compound & system & functional & remark & substitution energy (Pt taken from solid Pt, Si returned to solid Si) [eV] \\
\hline
one Pt atom filling a single Si vacancy 4.9 Å beneath the Ni/Si-terminated (111) facet of NiSi & cell edges b₀ < a₀ < c₀ & BEEF-vdW on rescaled rev-vdW-DF2 geometries & the same calculation in rev-vdW-DF2 missed its lab check on pure metals & 1.22 \\